Calculated properties

Al2In2GaP3As2 (space group Pm, #6)
functional: DFT-LDA
remark: doubtful: it includes the strain energy of another functional's geometry
energy of mixing from In4GaP3As2 and Al4GaP3As2 in the R3m structure: 3.323 meV/atom